Ag4TeSe (space group P4mm); r2SCAN+D3(BJ); unit-cell parameter a 5.812 angstrom; cell length c 4.416 angstrom; calculated density 7.101 g/cm3; mean NN distance 2.587 angstrom; average nearest-neighbor distance around Ag (CN = 6) 2.815 angstrom
N2 O3 Zr3 (space group #63); DFT (r2SCAN); unit-cell parameter a 4.048 angstrom; lattice constant b 10.64 angstrom; cell length c 10.65 angstrom; calculated density 5.064 g/cm3; mean NN distance 2.105 angstrom
Cd1 Cu2 S2 Si1 Te2 (space group #5); hybrid DFT (HSE06); unit-cell parameter a 12.36 angstrom; lattice constant b 5.823 angstrom; cell length c 5.809 angstrom; calculated density 5.178 g/cm3; mean NN distance 2.348 angstrom; β (conventional cell) 115.8 deg
ordered Sn0.25Ge0.75 (space group #160); DFT (r2SCAN); unit-cell parameter a 4.179 angstrom; cell length c 20.50 angstrom; calculated density 5.408 g/cm3; mean NN distance 2.510 angstrom; distance from tin to the closest atom in its first coordination shell 2.596 angstrom; maximum first-shell bond length around tin 2.653 angstrom
Co2 Mg1 Ta1 (space group #123), (001) biaxial strain, ε = +1.6%; DFT (r2SCAN); unit-cell parameter a 3.088 angstrom; cell length c 6.143 angstrom; calculated density 9.159 g/cm3; mean NN distance 2.627 angstrom; distance from magnesium to the closest atom in its first coordination shell 2.764 angstrom; strain perpendicular to the (001) plane -0.915 %
Ca1 Cl1 F1 (space group #166); r2SCAN+D3(BJ); unit-cell parameter a 3.934 angstrom; cell length c 27.09 angstrom; calculated density 2.594 g/cm3; mean NN distance 2.442 angstrom; average nearest-neighbor distance around Ca (CN = 7) 2.520 angstrom
Bi1 O3 Sc1 (space group #9), (100) biaxial strain, ε = +3%; DFT-PBEsol; unit-cell parameter a 9.722 angstrom; lattice constant b 5.955 angstrom; cell length c 10.31 angstrom; calculated density 7.137 g/cm3; mean NN distance 2.117 angstrom; distance from bismuth to the closest atom in its first coordination shell 2.197 angstrom
cesium tetrafluoroaurate (space group #71); DFT (r2SCAN) (remark: doubtful: two programs disagree under PBEsol); unit-cell parameter a 5.386 angstrom; cell length c 12.68 angstrom; mean NN distance 2.105 angstrom
cinnabar-type mercury telluride; hybrid DFT (HSE06); unit-cell parameter a 4.724 angstrom; cell length c 10.34 angstrom; calculated density 8.180 g/cm3; mean NN distance 2.695 angstrom; distance from mercury to the closest atom in its first coordination shell 2.695 angstrom; maximum first-shell bond length around mercury 2.695 angstrom [experiment: HgTe (coloradoite, F-43m): density 8.07 g/cm³ (natural mineral, specific gravity)]
Mo3 Nb2 Ta1 (space group #10); DFT (r2SCAN); unit-cell parameter a 2.817 angstrom; lattice constant b 4.483 angstrom; cell length c 7.915 angstrom; calculated density 10.88 g/cm3; mean NN distance 2.758 angstrom; average nearest-neighbor distance around Mo (CN = 8) 2.787 angstrom
F6 Fe1 Sc1 (space group #148); DFT (r2SCAN) (remark: doubtful: two programs disagree under PBEsol); unit-cell parameter a 5.317 angstrom
Ga2 S1 Se2 (space group #109); DFT (r2SCAN); unit-cell parameter a 7.006 angstrom; cell length c 11.27 angstrom; calculated density 3.957 g/cm3; average nearest-neighbor distance around Ga (CN = 4) 2.398 angstrom